Calculated properties

Task: estimate the PBEsol on HSE06 geometries result for a C dopant on a Si site next to a C dopant on a Si site (C_Si–C_Si) in β-Si3N4 (charge +1, spin 1/2, about Cs symmetry, nucleus: N with 3 Si at 1.73 to 1.74 Å, 2.79 Å from the atom with the most spin, mean of 2 alike).
Answer: a_iso(¹⁴N) 3.43 MHz, nitrogen-14 anisotropic hyperfine parameter (A∥ − a)/2 3.49 MHz, C_Q(¹⁴N) -1.73 MHz and Voronoi spin population of the atom 0.064 electrons

Task: estimate the HSE06 result for an aluminum–nitrogen divacancy (V_Al–V_N) in AlN (charge -1, spin 1/2, about Cs symmetry, nucleus: N with 4 Al at 1.84 to 1.93 Å, 3.13 Å from the atom with the most spin, mean of 2 alike).
Answer: a_iso(¹⁴N) 6.16 MHz, nitrogen-14 anisotropic hyperfine parameter (A∥ − a)/2 1.55 MHz, C_Q(¹⁴N) 0.45 MHz, asymmetry parameter of the electric-field-gradient (EFG) tensor 0.43, Voronoi spin population of the atom 0.030 electrons and s-orbital spin population in the atom's PAW sphere 0.002 electrons

Task: estimate the r²SCAN on HSE06 geometries result for a F dopant on a N site next to a Ga vacancy (F_N–V_Ga) in GaN (charge +2, spin 3/2, about Cs symmetry, nucleus: N with 4 Ga at 1.94 to 1.96 Å, 2.98 Å from the atom with the most spin, mean of 2 alike) (remark: a state with opposed spins is lower; the ground state is unsure; in a test radical the isotropic part was over 25% off the all-electron value).
Answer: a_iso(¹⁴N) 2.00 MHz and nitrogen-14 anisotropic hyperfine parameter (A∥ − a)/2 0.97 MHz

Q: What does r²SCAN on HSE06 geometries give for a Si vacancy (V_Si) in Si2N2O (Cmc21) (charge +1, spin 1/2, about C1 symmetry, nucleus: N with 2 N at 1.29 to 1.31 Å, part of the defect, 2.8 Å from the atom with the most spin) (remark: the state is in doubt; in a test radical the isotropic part was over 25% off the all-electron value)?
A: The a_iso(¹⁴N) is 1.04 MHz and the nitrogen-14 anisotropic hyperfine parameter (A∥ − a)/2 is 0.21 MHz.

Q: What does r²SCAN on HSE06 geometries give for a N dopant on an O site next to H at an interstitial site (N_O–H_i) in monoclinic ZrO2 (P21/c) (charge -1, spin 1/2, on the O site with 3 Zr at a mean 2.09 Å, about C1 symmetry, nucleus: N with 1 H at 1.03 Å and 3 Zr at 2.11 to 2.20 Å, part of the defect, 2.17 Å from the atom with the most spin) (remark: this charge is never the stable one; in a test radical the isotropic part was over 25% off the all-electron value)?
A: The a_iso(¹⁴N) is -0.27 MHz and the nitrogen-14 anisotropic hyperfine parameter (A∥ − a)/2 is -0.10 MHz.

Q: What does r²SCAN on HSE06 geometries give for a B dopant on a Si site next to a N dopant on an O site (B_Si–N_O) in α-quartz SiO2 (charge -1, spin 1/2, about C1 symmetry, nucleus: N with 1 B at 1.53 Å and 1 Si at 1.69 Å, part of the defect and with the most spin) (remark: in a test radical the isotropic part was over 25% off the all-electron value)?
A: The a_iso(¹⁴N) is 51.1 MHz and the nitrogen-14 anisotropic hyperfine parameter (A∥ − a)/2 is 40.0 MHz.

Task: estimate the HSE06 result for H at an interstitial site (H_i) in BN (F-43m) (charge 0, spin 1/2, about C3v symmetry, nucleus: N with 4 B at 1.51 to 1.57 Å, 1.51 Å from the atom with the most spin, mean of 3 alike).
Answer: a_iso(¹⁴N) -4.84 MHz, nitrogen-14 anisotropic hyperfine parameter (A∥ − a)/2 1.46 MHz, C_Q(¹⁴N) 0.77 MHz, asymmetry parameter of the electric-field-gradient (EFG) tensor 0.64, Voronoi spin population of the atom 0.013 electrons and s-orbital spin population in the atom's PAW sphere -0.002 electrons

Task: estimate the DD-PBE0 on HSE06 geometries result for a C dopant on an O site next to a N dopant on an O site (C_O–N_O) in baddeleyite-type HfO2 (charge +2, spin 1/2, on the O site with 3 Hf at a mean 2.08 Å and the O site with 3 Hf at a mean 2.08 Å, about C1 symmetry, nucleus: N with 1 C at 1.24 Å and 3 Hf at 2.25 to 2.63 Å, part of the defect, 1.24 Å from the atom with the most spin).
Answer: a_iso(¹⁴N) 0.27 MHz, nitrogen-14 anisotropic hyperfine parameter (A∥ − a)/2 10.8 MHz, C_Q(¹⁴N) 2.15 MHz and Voronoi spin population of the atom 0.216 electrons